Calculated properties

Crystal; Symmetry; System; Method; Work function φ [eV]
MnPtZn2; Fm-3m; (221) surface; r2SCAN; 4.13
LiSnTe2(22-1) surface; C2/c; -; r2SCAN+rVV10; 4.57
TiNi2Cu(102) surface; Pmmn; no spin; r2SCAN; 4.45
gamma-ZrNiH3(011) surface; -; no spin; r2SCAN; 4.07